Computed values

Compound; Case; Functional; Remark; Result
aqueous reaction H15FSi10 (SMILES F[SiH]1[SiH]2[SiH2][SiH]3[SiH2][SiH]([SiH2]2)[SiH2][SiH]1[SiH2]3) + NH2OH → H18FNOSi10 (SMILES NO[SiH](F)[SiH]1[SiH2][SiH]2[SiH2][SiH2][SiH2][SiH]([SiH2]2)[SiH2]1); undissociated molecules at 1 mol/L in pure water, no explicit solvent; PBE0-D3(BJ)/SMD//B3LYP-D4; checked against only a few measurements; Gibbs energy of reaction at 25 °C -32.8 kJ/mol
dissociation step Ir(CH2CHCH2)(CO)3(ad) → Ir(CH2CHCH2)(CO)2(ad) + CO(ad) on Ir(111) precovered with 5.6 × 10¹⁴ CO/cm²; 1.61 nm² cell; rev-vdW-DF2; the barrier may be far too high, as the path may not begin at the reactant's lowest pose; "Ir-C distance in the transition state (breaking bond) 2.69 Å; magnitude of the transition state's imaginary frequency (rigid slab) 90 cm-1; net Bader charge on the adsorbate in the transition state -0.32 e; zero-point correction to the forward barrier -0.07 eV"